crystal; space group; system; theory; remark; result
CGeSi2; P3m1, no. 156; -; LDA; -; near-Fermi-level density of states (DOS, window half-width ≈ 0.2 eV) 0.172 states/eV per atom
AlBNSb; P-6m2, no. 187; -; LDA; -; volume per atom 16.4 Å³/atom
CaInAs (calcium indium arsenide); P-62m, no. 189; same cell size and shape as CaAgAs; HSE06; -; theoretical energy gap 0.00 eV
TaWN2 (tantalum tungsten nitride); Imm2, no. 44; -; PET-OMAD-S (machine-learned potential); -; volume per atom 10.4 Å³/atom
Ag2PbO2 (silver plumbite); C2/c, no. 15; uniaxial strain ε = -2% along [100]; PBE; -; "first-shell Pb bond distance (max.) 2.487 Å; mean transverse strain ε_trans 0.778 %"
stannite Cu2CdGeSe4; I-42m; -3.6% biaxial strain in the (001) plane, other dimensions held; PBEsol+U; -; "elastic strain energy 28.92 meV per atom; mean in-plane stress σ∥ (positive = tensile) -6.143 GPa"
ordered Ta0.25Nb0.75S2; P2/m, no. 10; +1.5% biaxial (001) strain at constant perpendicular cell length; MACE-MPA-0 (machine-learned potential); doubtful: it relaxed to a cell whose proportions differ from the given one's by over 8%; "elastic strain energy 5.773 meV per atom; mean in-plane stress σ∥ (positive = tensile) 2.910 GPa"
ordered Sn0.2Si0.8C; Cm, no. 8; uniaxial strain ε = +1% along [010]; PET-OMAD-S (machine-learned potential); -; "elastic strain energy 1.275 meV per atom; σ (uniaxial, tension positive) 3.555 GPa"
Ge2Hf2IP; P4mm, no. 99; -; optB86b-vdW; -; volume per atom 20.0 Å³/atom
MoBiF (molybdenum bismuth fluoride); P-6m2, no. 187; -; rev-vdW-DF2; -; magnetization M 0.35 μB/atom
Br2O5Sr3V2; I4/mmm, no. 139; -; MACE-MPA-0 (machine-learned potential); doubtful: it relaxed to a cell whose proportions differ from the given one's by over 8%; lowest optical phonon frequency at Γ (imaginary shown as negative) -47.77 1/cm
In2Te3 (indium(III) telluride); -; freestanding sheet; PBE; -; lowest optical phonon frequency at Γ (imaginary shown as negative) -61.13 1/cm